DFT results

With DFT (r2SCAN), we obtain for the neutral Co vacancy (Vac_Co) in LiMgPdSn-type AlCoFeV (32-atom cell, from the pure elements) (remark: doubtful) a formation energy E_f of 1.17 eV.

With DFT (PBEsol), we obtain for the (112̄0) surface of WC-type NNb (8.9 Å film) a specific surface energy of 3.21 J m-2.

With DFT (PBEsol), we obtain for the (100) surface of Ge₂IrNi [No. 31] (7.3 Å film) (remark: doubtful: it includes the strain energy of another functional's geometry) a specific surface energy of 1.82 J m-2.

With DFT (PBE), we obtain for the (11-20) surface of CuInSSe [P3m1] (8.0 Å film) a VBM depth below vacuum of 5.07 eV.

With PET-OMat-S (machine-learned potential), we obtain for the (0001) surface of hcp Sc [No. 194] (10.2 Å film) a specific surface energy of 1.07 J m-2.

With DFT (PBEsol), we obtain for the (112̄0) surface of Ca₂P [No. 166] (6.2 Å film) (remark: doubtful: it includes the strain energy of another functional's geometry) a specific surface energy of 0.72 J m-2.

With rev-vdW-DF2, we obtain for a 2D slab of PtSe₄Sn [No. 13] (2 layers) a ⟨dNN⟩ of 2.560 Å, a vertical height h between the lowest and highest atoms of 8.924 Å and a mean interlayer spacing ⟨d⟩ of 5.875 Å.

With HSE06@PBE, we obtain for the (010) surface of CaF₂ [No. 26] (16.7 Å film) a CBM depth below vacuum of 1.63 eV.

Calculations on a (110) slab of AsIn (about 9 Å thick, with P for the outermost As) with PBE+D3(BJ) yield a CBM depth below vacuum of 4.17 eV.

Calculations on the (010) surface of Sc3AlN4 [P21/m] (7.7 Å film) with SCAN yield a VBM depth below vacuum of 3.52 eV.

Calculations on a 2D slab of GeSe₂Sn [No. 26] (3 layers) with rev-vdW-DF2 yield an energy of cleavage of 0.52 J m-2.

Calculations on SeTi [No. 62] with DFT (PBEsol) yield an average DOS within approximately ±0.4 eV of the Fermi level of 0.617 states/eV per atom.

Calculations on C₂Hf₃N [No. 139] with PET-MAD-S 1.6 (machine-learned potential) yield a lowest zone-center optical phonon frequency (negative if imaginary) of 113.4 1/cm.

Calculations on the (100) surface of AlAs₂Ga₂Sb [No. 119] (6.2 Å film) with SevenNet-l3i5 (machine-learned potential) yield a specific surface energy of 0.54 J m-2.

Calculations on AlGaIn₃N₆Sc [No. 8] with DFT (PBEsol) yield an energy of mixing ΔE_mix (reference states: In₃GaAl₂N₆ and In₃GaSc₂N₆, both in space group Cm) of 13.46 meV/atom.

Calculations on VGe2Sb [R3m] with DFT (LDA) yield an elastic constant C13 of 50.36 GPa, an elastic constant C33 of 134.7 GPa, an elastic constant C44 of 28.34 GPa, a VRH Poisson's ratio of 0.320, a longitudinal sound velocity vl (polycrystalline) of 4.023 km/s and a polycrystalline shear wave velocity of 2.072 km/s.